## Ca₂Zn(BO₃)₂ [C2/m]
r2SCAN meta-GGA results
energy offset between the first and second valence bands: 0.07 eV

## Sr₂ZnH₆ [P3̄m1]
r2SCAN meta-GGA results
energy offset between the first and second valence bands: 1.58 eV

## CuZn₂AlTe₄ [I4̄2m]
r2SCAN+rVV10 results
energy offset between the first and second valence bands: 0.00 eV

## TiV2O7 [Pa-3]
r2SCAN meta-GGA results
energy offset between the first and second valence bands: 0.00 eV

## Y2GeTe4 [C2/m]
r2SCAN+rVV10 results
energy offset between the first and second valence bands: 0.17 eV

## C₁₃H₁₁BrO₂S [P1̄]
r2SCAN+rVV10 results
energy offset between the first and second valence bands: 0.15 eV

## LaPmO₂Br₂ [P4mm]
r2SCAN+rVV10 results
energy offset between the first and second valence bands: 0.00 eV

## NH4K5Zn4Sn5S17 [I-4m2]
r2SCAN+rVV10 results
energy offset between the first and second valence bands: 0.05 eV

## SrTi₄N₆ [Cmcm]
r2SCAN meta-GGA results
energy offset between the first and second valence bands: 0.00 eV

## SrTe₂O₅ [P2₁/c]
r2SCAN meta-GGA results
energy offset between the first and second valence bands: 0.03 eV

## C₂₂H₁₂F₈N₆NiO₂ [P1̄]
r2SCAN+rVV10 results
energy offset between the first and second valence bands: 0.08 eV

## RbKSn2Br6 [R3]
r2SCAN+rVV10 results
energy offset between the first and second valence bands: 1.22 eV